Computed values

Within r2SCAN+U+rVV10, Cl6CoSbTl (#149) is found to have a Cl NQCC (absolute value) of 19.1 MHz and a highest NQR transition frequency for Cl of 10.1 MHz.